Calculated properties

monoclinic NbS3Te3W2 [Cm, no. 8] / r2SCAN+D3(BJ) / lattice constant a 13.61 Å / lattice constant b 3.416 Å / lattice constant c 10.46 Å / density 7.659 g/cm³ / mean distance to the nearest neighbour 2.504 Å / β of the conventional cell 123.1 °
orthorhombic Cd3PbSe2Te2 [Pmm2, no. 25] / r2SCAN / volume 35 Å³/atom
trigonal Br6CsGeSc(11-20) surface [P312, no. 149], 14.0 Å film / PBEsol / surface energy 0.1 J/m2
tetragonal yttrium oxychloride, neutral Li interstitial (Li_i), 24-atom cell / HSE06 / calculated widest gap near the Fermi level 5.227 eV / calculated gap between filled and empty levels 0.256 eV / net spin moment of the cell 0.998 μB / largest spin moment on one atom 0.102 μB
monoclinic gadolinium scandate [P21/m, no. 11] / rigid-ion Morse (force field) / lowest optical phonon at the zone centre (negative if imaginary) 88.77 cm⁻¹
Rb2Zn3O4 [C2/c], neutral Zn vacancy (site 2 of 2), 36-atom cell, from the pure elements / SevenNet-l3i5 (machine-learned potential) / formation energy 4.1 eV
hexagonal Ti6FeIn2 intermetallic [P-62m, no. 189], substitutional Hf on the Ti site (Hf_Ti) (13-fold site), 1 in 18 / HSE06 / substitution energy 0.0 eV
NbRh [Pmma], Ag substituting for Rh (site 1 of 2), 1 in 12 / r2SCAN / density of states within about 0.4 eV of the Fermi level 0.837 states/eV per atom
MoRh2 [P21/m] / r2SCAN+SOC / calculated band gap 0.0 eV; vs expt.: MoRh2 (ε, hexagonal, P63/mmc): band gap = 0 eV (a metal, no gap)
hcp Ag [P63/mmc], Li substituting for Ag, 4.17% Li / optPBE-vdW (remark: doubtful) / density of states within about 0.4 eV of the Fermi level 0.240 states/eV per atom
Mg2PdAl [P63/mmc], (0001) surface, 8.6 Å film / BLYP / work function 2.6 eV
monoclinic nickel pyrovanadate [C2/c, no. 15] / PBEsol+DMFT (remark: not the ground state) / largest lasting moment of a d shell in the paramagnet 1.838 μB / largest instantaneous moment of a d shell 1.889 μB
orthorhombic TiPt4 intermetallic [Imma, no. 74], (001) face, 14.0 Å film / HISS / work function 4.7 eV
monoclinic titanium tungsten carbide Ti2W2C3(001) surface [C2/m, no. 12], 10.3 Å film / HISS (remark: doubtful: it includes the strain energy of another functional's geometry) / surface energy 3.0 J/m2
rhombohedral lithium thallium lead oxide LiTlPb2O6 [R3, no. 146], substitutional Sc on the Pb site (Sc_Pb) (site 2 of 2), 1 in 8 / PBEsol / net spin moment of the cell 1 μB / largest spin moment on one atom 0.119 μB
GaAl2C [P63/mmc] / HSE06 (remark: doubtful: it includes the strain energy of another functional's geometry) / formation energy -0.1 eV/atom
trigonal magnesium lead tin sulfide MgPb3Sn2S6 [P3m1, no. 156], substitutional Ge on the Pb site (Ge_Pb) (site 1 of 3), 1 in 9 / PBEsol / substitution energy 0.7 eV
cubic scandium gallium oxide Sc6Ga2O [Fm-3m, no. 225], neutral Sc-on-Ga antisite (Sc_Ga), 36-atom cell / r2SCAN / mean outward shift of the defect site's first shell of neighbours 0.033 Å / largest shift of a host atom 0.072 Å
orthorhombic potassium sodium palladium selenide KNaPdSe2 [Cmc21, no. 36] / PBEsol / transverse speed of sound in a polycrystal 1.879 km/s / elastic Debye temperature 214.7 K
rhombohedral magnesium nitride(11-20) surface [R-3c, no. 167], 10.8 Å film / HSE06 / surface energy 1.7 J/m2
tetragonal scandium titanium silicide ScTiSi [P4/nmm, no. 129] / vdW-DF-cx / density of states within about 0.2 eV of the Fermi level 0.864 states/eV per atom
monoclinic gold tin antimonide Au5Sn2Sb2 [C2/m, no. 12], neutral vacant Sn site (Va_Sn), 27-atom cell / r2SCAN / mean outward shift of the defect site's first shell of neighbours -0.039 Å / largest shift of a host atom 0.595 Å
K2SrCdBi2 [P-4m2] / r2SCAN / shear modulus (Hill average) 10.50 GPa / Young's modulus (Hill average) 26.66 GPa / energy of mixing from KSrBi and KCdBi in the P4/nmm structure -28.60 meV/atom / Poisson's ratio (Hill average) 0.270 / longitudinal speed of sound in a polycrystal 2.586 km/s / transverse speed of sound in a polycrystal 1.452 km/s
Sc2SbAsS6 [Pm] / r2SCAN+D3(BJ) / mean electron effective mass 0.73 m_e
tetragonal Rh3Pd intermetallic [P4/mmm, no. 123], (110) face, 3.8 Å film / r2SCAN+SOC (remark: doubtful: it includes the strain energy of another functional's geometry) / surface energy 2.4 J/m2
orthorhombic yttrium orthoferrite(100) surface, 5.5 Å film / vdW-DF / calculated band gap 0.0 eV; vs expt.: YFeO3 (Pnma): band gap = 2.58 eV (indirect, n-type)
RbKMnF6 [F-43m] / HSE06 / net magnetic moment 0.3 μB/atom
tetragonal CaP2Pt7Sb2 [I4/mmm, no. 139], neutral Sb-on-Pt antisite (Sb_Pt) (6-fold site), 24-atom cell / mBEEF (remark: doubtful: the average over energy may be far from the value at the Fermi level itself, and can even change the other way) / density of states within about 0.4 eV of the Fermi level 0.356 states/eV per atom
hexagonal scandium tin bismuth nitride Sc4SnBiN2 [P-6m2, no. 187] / HSE12s / density of states within about 0.2 eV of the Fermi level 0.405 states/eV per atom
orthorhombic Zr2Co2Al intermetallic [Immm, no. 71], (100) face, 6.0 Å film / r2SCAN / density of states within about 0.2 eV of the Fermi level 0.953 states/eV per atom
tetragonal titanium nitride Ti4N5(100) surface [I4/m, no. 87], 6.6 Å film / HSE06 / work function 2.9 eV
Sc5Fe [C2/m], (110) surface, 12.2 Å film / r2SCAN+rVV10 / density of states within about 0.2 eV of the Fermi level 1.303 states/eV per atom